monoclinic La1 S3 Y1 [P21/m, monoclinic] was studied in PET-OMAD-S (machine-learned potential), where its E_f equals -2.05 eV atom⁻¹.
orthorhombic Au5 Ca1 Ga1 Ge1 [Imm2, orthorhombic] was studied in r2SCAN, where its E_f equals -0.33 eV atom⁻¹.
orthorhombic Au1 Pt3 [Pmmm, orthorhombic] was studied in HSE06 (remark: doubtful: it includes the strain energy of another functional's geometry), where its E_f equals 0.05 eV atom⁻¹.
Within BLYP, V5Ge [Cmmm] (remark: doubtful: it includes the strain energy of another functional's geometry) is found to have an E_f of -0.07 eV atom⁻¹.
Within HSE06, hexagonal As1 Ca1 Cu1 [P-6m2, hexagonal] (remark: doubtful: it includes the strain energy of another functional's geometry) is found to have an E_f of -0.89 eV atom⁻¹.
Within HSE06, monoclinic ordered Pt2Al1.5In1.5 [Cm, monoclinic] is found to have an E_f of -0.88 eV atom⁻¹.
Within PBEsol, tetragonal Mn1 Rh6 Ta1 [P4/mmm, tetragonal] is found to have an E_f of -0.34 eV atom⁻¹.
Pt3Te8 [R-3] was studied in r2SCAN+SOC (remark: doubtful: it includes the strain energy of another functional's geometry), where its E_f equals -0.23 eV atom⁻¹.
Within PET-OMat-S (machine-learned potential), HfZrWTiTe8 [C2] (remark: doubtful: it includes the strain energy of another functional's geometry) is found to have an E_f of -0.55 eV atom⁻¹.
Within rev-vdW-DF2, a 2D sheet of rhombohedral ordered GaSe0.5S0.5 [R3m, rhombohedral] (1L nanosheet) is found to have an E_f of -0.59 eV atom⁻¹.
Cd5S3Se2 [Imm2] was studied in HSE06, where its E_f equals -0.77 eV atom⁻¹.
wolframite-type GaNbO4 was studied in OFR2, where its E_f equals -2.44 eV atom⁻¹.
Within N12, rhombohedral Fe1 Ga1 [R-3m, rhombohedral] (remark: doubtful: it includes the strain energy of another functional's geometry) is found to have an E_f of -0.28 eV atom⁻¹.
Within LDA, monoclinic As1 Li1 S1 Se1 [Cm, monoclinic] (remark: doubtful: it includes the strain energy of another functional's geometry) is found to have an E_f of -0.68 eV atom⁻¹.
Within HSE06, monoclinic As1 O8 Sb1 Sr1 Zr1 [Cm, monoclinic] is found to have an E_f of -2.17 eV atom⁻¹.
monoclinic In2 Rb2 S3 Se1 [Pm, monoclinic] was studied in SevenNet-l3i5 (machine-learned potential), where its E_f equals -0.86 eV atom⁻¹.
Within PBEsol+D3(BJ), monoclinic O2 S2 Sn1 Sr2 [C2/m, monoclinic] (remark: doubtful: it includes the strain energy of another functional's geometry) is found to have an E_f of -2.13 eV atom⁻¹.
vacancy-ordered double perovskite Rb2ZrCl6 [Fm-3m, cubic] was studied in r2SCAN+rVV10, where its E_f equals -2.35 eV atom⁻¹.
InVCGe [R3m] was studied in rev-vdW-DF2, where its E_f equals 0.30 eV atom⁻¹.
post-perovskite CaIrO3 was studied in PBEsol (remark: doubtful), where its E_f equals -1.77 eV atom⁻¹.
Within r2SCAN, orthorhombic Ag3 Hf3 Hg2 Mg1 Ti3 [Cmm2, orthorhombic] is found to have an E_f of -0.10 eV atom⁻¹.
orthorhombic Ca12 Ge1 O4 Si1 Sn2 [Pmm2, orthorhombic] was studied in GAM (remark: doubtful: it includes the strain energy of another functional's geometry), where its E_f equals -1.16 eV atom⁻¹.
A 2D sheet of monoclinic Re1 Se4 Zr1 [C2/m, monoclinic] (1L nanosheet) was studied in r2SCAN (remark: doubtful: it includes the strain energy of another functional's geometry), where its E_f equals -0.82 eV atom⁻¹.
monoclinic Bi4 Ge1 Sn1 Te8 [P2/m, monoclinic] was studied in rVV10, where its E_f equals -0.22 eV atom⁻¹.